## chalcopyrite BeSnAs2 (I-42d), Li on Be's site
HSE06 results
acceptor ionization energy (0/-1): 0.03 eV
(0/-1) CTL below the CBM: 1.31 eV

## melilite-type Ca₂ZnSi₂O₇(100), top layer O, then Ca
r2SCAN results
surface energy γ: 1.2 J/m^2

## 2H-tantalum(IV) sulfide, dilute C on the S site (C_S)
r2SCAN+rVV10 results
remark: with a chemical potential of -0.52 eV for the replaced atom
solution energy relative to the elemental solute: 2.34 eV

## Sr3MoO6 (P21/c), Pm on Sr's site, site 2a at 0 0 0, in the growth that favours it most
r2SCAN with HSE06 band edges results
remark: further charges may be stable
midgap formation energy: -1.30 eV

## 4H-carborundum, C-O pair (C_Si–Oᵢ)
HSE06 results
remark: C_Si–O_i can rearrange into a lower defect
E_b (positive = bound) for C_Si× + Oᵢ× -> (C_Si–Oᵢ)×: 1.03 eV

## rhombohedral lanthanum gallium oxide, interstitial H (Hᵢ), in the growth environment that most promotes this defect
r2SCAN with HSE06 band edges results
midgap formation energy: 1.56 eV

## Bi2O2(SO4) (C2/c), O vacancy, site 8f at 0.25 0.47 0.62
r2SCAN with HSE06 band edges results
remark: further charges may be stable
(+2/0) CTL above the VBM: 2.47 eV
(+2/0) CTL below the CBM: 1.57 eV

## orthorhombic Cd₄Te₃S (Pmn2₁), antisite Te on the Cd sublattice (Te_Cd), Wyckoff 2a (0, 0.83, 0.46), at the chemical potential limit that most favors the defect
r2SCAN+rVV10 with HSE06 band edges results
formation energy at the VBM for charge state +2: 0.71 eV
formation energy at the VBM for charge state +1: 0.85 eV
formation energy at the VBM for charge state 0: 1.45 eV
formation energy at the VBM for charge state -1: 2.89 eV
formation energy at the VBM for charge state -2: 4.36 eV

## Rh2O3(II)-type gallia, S on the O site (S_O), on the 8d position, fractional coordinates 0.15, 0.39, 0.4
HSE06 results
remark: further charges may be stable
(+4/+2) CTL above the VBM: 1.62 eV
(+4/+2) CTL below the CBM: 2.68 eV
(+2/0) CTL above the VBM: 1.87 eV
(+2/0) CTL below the CBM: 2.42 eV

## Cu3Au-type MnNi₃, neutral Ni vacancy (V_Ni), nickel chemical potential at its upper limit
r2SCAN results
E_f (unrelaxed): 2.13 eV
Δμ_tot: -0.2 μ_B

## CaZn3.7Pt1.3 (P6/mmm), random alloy
r2SCAN results
formation energy: -0.5 eV/atom

## monoclinic calcium lanthanum silver telluride (CaLaAgTe₃) (P2₁/m), antisite Ca on the La sublattice (Ca_La)
r2SCAN+rVV10 with HSE06 band edges results
acceptor ionization energy (0/-1): 0.03 eV
(0/-1) CTL below the CBM: 1.22 eV

## PrPdZn (P-62m), dilute Cr solute
r2SCAN results
remark: it replaces Zn; 4f moments left out
solution energy referenced to the solute chemical potential at saturation: 0.66 eV
volume difference relative to the pure host: 3.2 Å³ per solute atom
impurity magnetic moment: 3.8 μ_B

## rhombohedral hafnium disulphide (HfS₂) (R-3m), Nb on the Hf site (Nb_Hf)
r2SCAN+rVV10 with HSE06 band edges results
(+1/0) CTL above the VBM: 0.95 eV
donor ionization energy (+1/0): 0.87 eV

## monoclinic BaPt(PO₄)₂(001) (C2/m), top layer half a plane of Ba, then O, from the bulk band edges
r2SCAN results
CBM depth below vacuum: 1.2 eV

## orthorhombic cadmium zinc selenide (CdZnSe₂) (Pmn2₁), Al on the Zn site (Al_Zn), in the growth environment that most promotes this defect
r2SCAN+rVV10 with HSE06 band edges results
midgap formation energy: -0.32 eV

## monoclinic yttrium orthoniobate, interstitial Nb (Nbᵢ)
r2SCAN with HSE06 band edges results
number of unpaired electrons (q = -1): 0.00

## triclinic dimagnesium diborate, neutral O vacancy (V_O), 2i site at (0.06, 0.86, 0.3), O-rich conditions
r2SCAN results
energy of formation: 6.2 eV

## ZrC0.733N0.267 (Fm-3m), random alloy
r2SCAN results
ΔH_mix: -49.9 meV per atom
alloy interaction parameter: -0.510 eV per shared site
ρ_calc: 6.72 g/cm3
(V − V_Vegard)/V_Vegard: 0.1 %

## orthorhombic monocalcium gallate (CaGa₂O₄) (Pna2₁), Li on the Ca site (Li_Ca), on the 4a site, fractional coordinates 0.18, 0.49, 0.05
r2SCAN with HSE06 band edges results
emission linewidth at 300 K for electron capture by the 0 charge state: 0.75 eV

## rhombohedral intermetallic SrCa₃Al₈(0001) (R3m), top layer 3 Al, then Ca, Al, Ca, 3 Al and Ca and, on the other side, top layer Sr, then Al
r2SCAN results
surface energy averaged over both terminations: 0.93 J/m^2
average of the principal surface stresses (mean of both faces, tension positive): 1.4 N/m

## hexagonal Bi₂Si₃O₉(0001) (P6₃/m), top layer Bi, then 3 O
r2SCAN results
direction-averaged surface stress (tensile positive): -0.8 N/m

## rhombohedral sodium manganese chloride (Na₂Mn₃Cl₈) (R-3m), (10-11)-oriented surface, top layer Na, then 2 Cl, from the bulk band edges
HSE06 results
CBM depth below vacuum: 2.1 eV

## monoclinic Ho₂Si₄CN₆ (P2₁/c), N vacancy (V_N), site 4e, (x, y, z) = (0.26, 0.53, 0.78), μ limit with the lowest defect E_form
r2SCAN with HSE06 band edges results
remark: further charges may be stable
midgap formation energy: 1.35 eV